DFT results

According to PET-OMAD-S (machine-learned potential), IrNiSi2 (space group Pmm2) (+2% isotropic strain within the (001) plane) has an energy relative to the unstrained cell of 10.07 meV/atom and a mean in-plane stress, positive in tension of 6.325 GPa.
According to r²SCAN, TiSi (space group Cmmm) (+3% biaxial strain in the (001) plane) (remark: doubtful) has an energy relative to the unstrained cell of 15.55 meV/atom.
According to GGA-PBE, MgZn5O6 (space group Cm) ((001) biaxial strain, ε_∥ = -2.25%, ε_⊥ = 0) (remark: doubtful) has an energy relative to the unstrained cell of 11.91 meV/atom.
At the optB88-vdW level, Ge3Si3N8 (space group P-6) ((0001) biaxial strain, ε_∥ = +1.5%, ε_⊥ = 0) shows an energy relative to the unstrained cell of 8.013 meV/atom and a mean in-plane stress, positive in tension of 6.977 GPa.
According to GGA-PBEsol, Ga3AlO6 (space group Cm) (+0.8% isotropic strain within the (001) plane) has an energy relative to the unstrained cell of 1.264 meV/atom and a mean in-plane stress, positive in tension of 2.759 GPa.
According to GGA-PBE, monoclinic HfO2 (space group P21/c) (-1% biaxial strain in the (100) plane) has an energy relative to the unstrained cell of 3.206 meV/atom and a mean in-plane stress, positive in tension of -4.188 GPa.
At the MEAM (force field) level, hcp cobalt (space group P6_3/mmc) (+1.6% isotropic strain within the (0001) plane) shows an energy relative to the unstrained cell of 6.263 meV/atom and a mean in-plane stress, positive in tension of 5.482 GPa.
At the rSCAN level, a nanosheet of platinum disulfide (both in-plane lattice constants changed by +2.4%) shows an energy relative to the unstrained cell of 14.49 meV/atom and a mean in-plane stress, positive in tension of 2.685 N/m.
According to GGA-PBEsol, Ca3Ag3SbPAs (space group P-6) (+1% isotropic strain within the (0001) plane) has an energy relative to the unstrained cell of 1.476 meV/atom and a mean in-plane stress, positive in tension of 1.143 GPa.
At the MACE-MPA-0 (machine-learned potential) level, HfZrGe2O8 (space group C2/m) (ε_[010] = +0.5%, uniaxial) shows an energy relative to the unstrained cell of 0.250 meV/atom and a uniaxial stress, positive in tension of 1.407 GPa.
At the PET-OMat-S (machine-learned potential) level, Ge3SiC (space group R3m) (ε_[0001] = -3%, uniaxial) shows an energy relative to the unstrained cell of 9.599 meV/atom and a uniaxial stress, positive in tension of -5.543 GPa.
According to SevenNet-0 (machine-learned potential), Sr2RuNbO6 (space group P4/mmm) (-1.6% isotropic strain within the (110) plane) has an energy relative to the unstrained cell of 5.486 meV/atom and a mean in-plane stress, positive in tension of -4.274 GPa.